DFT results

| crystal | case | method | energy difference ΔE with respect to the P3m1 phase [meV/atom] |
|---|---|---|---|
| moissanite-6H (SiC) | P63mc before relaxation | MEAM (force field) | -0.70 |